DFT results

## zinc tungsten nitride (ZnWN₂) (#186)
HSE06 results
formation energy: -0.32 eV/atom

## intermetallic ZrCd₂ (#139)
PBEsol results
volume per atom: 20.4 Å³/atom

## indium selenide (In₄Se) (#87)
r²SCAN+rVV10 results
signed spin polarisation of the current (majority +, minority −): 0.00 %
rms Fermi velocity: 9.90 10⁵ m/s
minimum directional plasma frequency: 5.74 eV
ρλ product: 13.4 10⁻¹⁶ Ω m²
product of bulk resistivity and mean free path along the most favourable axis: 10.7 10⁻¹⁶ Ω m²
highest ρλ among the transport axes: 15.3 10⁻¹⁶ Ω m²

## KCa₃GaAl₂Ge₃O₁₄ (#1)
the Bethe-Salpeter equation (on r²SCAN's bands, from G0W0's gap) results
computed E_opt (lowest bright exciton, QP gap from G0W0): 5.86 eV

## Cd3ZnSe4 (P-43m)
r²SCAN+rVV10 results
volume per atom: 26.8 Å³/atom

## Lu4Ti3O12 (P1)
r2SCAN results
K_0: 155 GPa

## terbium iridium selenide (Tb₆IrSe₅) (#12), (010) surface
r2SCAN results
γ_surf: 0.83 J m-2

## Ba₃BN₃ (#19)
r2SCAN results
modulus of elasticity in shear: 17 GPa
elastic modulus: 46 GPa

## BeAl₂SiN₄ (#121), temperature: 300, grain: 20
Boltzmann equation in r²SCAN results
average κ_L at 300 K (BTE, r2SCAN): 107.50 W/(m·K)
smallest principal value of the lattice thermal conductivity tensor at 300 K from the Boltzmann transport equation with r²SCAN: 102.01 W/(m·K)
ratio of largest to smallest principal lattice thermal conductivity at 300 K from the phonon Boltzmann equation at the r²SCAN level: 1.16
average relative linewidth ⟨Γ/ω⟩ at 300 K from the r2SCAN phonon Boltzmann equation: 0.25 %
wave-like tunneling fraction of the lattice thermal conductivity at 300 K from the Boltzmann transport equation with r2SCAN: 0.29 %
average lattice thermal conductivity at 300 K for a grain size of 20 nm (r2SCAN): 20.3 W/(m·K)

## gallium rhodium oxide (GaRh₃O₆) (#7)
r2SCAN results
ΔE vs. competing phases: 26 meV per atom

## zinc nickel oxide (Zn₁₀Ni₃O₁₆) (#12), (310) surface, ISPIN = 1
r2SCAN results
remark: may be polar
γ_surf: 1.11 J m-2

## MgWMoN4 (R3m)
HSE06 results
computed minimum direct band gap: 2.15 eV